Simulation summary

1. a-Y$_2$Si$_2$O$_7$, one triplet O2 molecule, energetically preferred site in one glass model, centered 2.36 Å from the nearest atom of the unperturbed network, closest approach O–Y at 2.55 Å: PBE0-D3(BJ) on r2SCAN+rVV10 geometries (remark: not checked against measurements; a learned potential made the glass; the search can miss sites where the gas takes an electron or reacts) gas insertion energy E$_{ins}$ (w.r.t. the free gas, negative for binding) 0.43 eV
2. Ni3Si (space group Pm-3m), S trapped at a vacancy of Ni, S next to 11 Ni and 1 Si, one Si atom moved from its own site to a site of Ni, including the vacancy's formation, S taken from H2S with release of H2, removed Ni referred to the pure element: RPBE on rescaled r2SCAN geometries (remark: not checked against measurements) solution energy without ZPE correction 2.55 eV, ΔE$_{sol}$ (with r2SCAN ZPE correction) 2.46 eV
3. Ti2AlN (space group P63/mmc), V on Al's site: DFT (r2SCAN) (remark: not checked against measurements) dissolution energy of V with elemental bulk V and Al as reference states 1.19 eV
4. cubic Pt (space group Fm-3m, cubic), Br bound to a monovacancy, Br coordinated by 12 Pt, vacancy formation energy included, Br referenced to gas-phase Br$_2$: PBEsol on rescaled r2SCAN geometries (remark: not checked against measurements; run without spin, though r2SCAN would give the crystal moments) solution energy without ZPE correction 2.55 eV, ΔE$_{sol}$ (with r2SCAN ZPE correction) 2.56 eV
5. a-TiSi$_2$O$_6$, one CO2 molecule, lowest-energy interstitial site of one cell, centre 3.05 Å from the nearest pristine host atom, shortest nonbonded contact O···O 3.04 Å: rev-vdW-DF2 on r2SCAN+rVV10 geometries (remark: not checked against measurements; a learned potential made the glass; for the intact gas, which may also react with the glass) gas insertion energy E$_{ins}$ (w.r.t. the free gas, negative for binding) -0.45 eV
6. cubic Mo$_3$Si (space group Pm-3n, cubic), tungsten incorporated on the silicon sublattice: PBEsol on r2SCAN geometries (remark: not checked against measurements) dissolution energy of W with elemental bulk W and Si as reference states 2.48 eV
7. amorphous SiO$_2$ with one added Au atom, in charge state +1, E$_F$ = (E$_{VBM}$ + E$_{CBM}$)/2, averaged over the most favourable site per cell: PBEsol on r2SCAN geometries (remark: not checked against measurements; a learned potential made the glass) dissolution energy relative to bulk Au 3.20 eV, solution energy relative to an isolated Au atom -0.53 eV
8. orthorhombic RhSi (space group Pnma, orthorhombic), tin incorporated on the rhodium sublattice: PBEsol on r2SCAN geometries (remark: not checked against measurements) dissolution energy of Sn with elemental bulk Sn and Rh as reference states 3.47 eV
9. AuAl2 (space group Fm-3m), Ta on Al's site, rich limits set by the pure elements or spontaneous vacancies, ignoring other compounds: optB86b-vdW on r2SCAN geometries (remark: not checked against measurements) heat of solution of bulk tantalum at the Au-rich limit 1.37 eV, heat of solution of bulk tantalum at the Al-rich limit 2.03 eV
10. trigonal Nb$_2$N (space group P-31m, trigonal), carbon at an interstitial site, energetically preferred site, relative to C in diamond: r2SCAN+rVV10 on rescaled r2SCAN geometries (remark: not checked against measurements; the lowest interstitial has a host atom off its site, which may take a high barrier to reach; in the undisturbed crystal it would dissolve less, bind to vacancies more strongly and perhaps move faster) solution energy without ZPE correction -0.61 eV
11. cubic RhAl (space group Pm-3m, cubic), gold incorporated on the rhodium sublattice: PBEsol on r2SCAN geometries (remark: not checked against measurements) dissolution energy of Au with elemental bulk Au and Rh as reference states 2.27 eV
12. trigonal Ni$_2$Al$_3$ (space group P-3m1, trigonal), I bound to the Ni vacancy, 4 Ni and 5 Al neighbouring I, after migration of one Al from its own sublattice to that of Ni, energy to create the vacancy included, I supplied by HI liberating H$_2$, Ni removed to a pure Ni reservoir: DFT (r2SCAN) (remark: not checked against measurements) solution energy without ZPE correction 5.31 eV, E$_{sol}$ (with ZPE) 5.33 eV